Within r²SCAN, the scandium manganese nickel germanide ScMnNiGe2 (I-4m2) is found to have a compression modulus of 115 GPa.
Within r²SCAN, RhPt7 (Fm-3m) is found to have a compression modulus of 256 GPa.